Simulation summary

Formula, Symmetry, Method, Remark, Result
SrAl2P2, "P63/mmc, #194", DFT (PBEsol), -, elastic constant C44 41.26 GPa; Poisson's ratio (Hill average) 0.232; longitudinal speed of sound in a polycrystal 6.479 km/s; transverse speed of sound in a polycrystal 3.828 km/s; elastic Debye temperature 448.0 K
TaV7, "I4/mmm, #139", PET-MAD-S 1.6 (machine-learned potential), -, elastic constant C44 20.94 GPa; Poisson's ratio (Hill average) 0.400; longitudinal speed of sound in a polycrystal 4.810 km/s; transverse speed of sound in a polycrystal 1.966 km/s; elastic Debye temperature 273.8 K
Co4Ni3, "I4/mmm, #139", EAM (force field), -, elastic constant C44 110.7 GPa; Poisson's ratio (Hill average) 0.323; longitudinal speed of sound in a polycrystal 5.578 km/s; transverse speed of sound in a polycrystal 2.852 km/s; elastic Debye temperature 427.2 K
Nb5In11, P4mm, MACE-MPA-0 (machine-learned potential), -, elastic constant C44 24.31 GPa; Poisson's ratio (Hill average) 0.372
CdSn2Se3, I4/mmm, MACE-MPA-0 (machine-learned potential), -, elastic constant C44 11.37 GPa; Poisson's ratio (Hill average) 0.316; longitudinal speed of sound in a polycrystal 3.376 km/s; transverse speed of sound in a polycrystal 1.751 km/s; elastic Debye temperature 196.0 K
SbB4N5, "I-4, #82", SevenNet-l3i5 (machine-learned potential), doubtful: the cell is unstable against strain in DFT, elastic constant C44 183.1 GPa; Poisson's ratio (Hill average) 0.296; longitudinal speed of sound in a polycrystal 10.22 km/s; transverse speed of sound in a polycrystal 5.503 km/s; elastic Debye temperature 936.0 K
Tl2LiCrH6, "P-3m1, #164", DFT (PBEsol), -, elastic constant C44 1.21 GPa; largest spin moment on one atom 2.728 μB; Poisson's ratio (Hill average) 0.379
ZrVCu2Si4, P4mm, PET-OMat-S (machine-learned potential), -, elastic constant C44 102.2 GPa; Poisson's ratio (Hill average) 0.254; longitudinal speed of sound in a polycrystal 6.618 km/s; transverse speed of sound in a polycrystal 3.799 km/s; elastic Debye temperature 518.7 K